an extra Ar atom in amorphous WSi2, in one cell, at the highest saddle of the easiest endless path, with nearby atoms W 2.53, Si 2.72, Si 2.76, W 2.78 Å away by DFT (r2SCAN) (remark: a learned potential made the glass; no mode is imaginary here, as the unstable one also moves the host) → lowest of the three Ar vibrational frequencies with host atoms fixed 161 1/cm, ν_2 of Ar (fixed host, ν_1 ≤ ν_2 ≤ ν_3) 228 1/cm, frequency of the highest of three localized Ar vibrations with the host held fixed 261 1/cm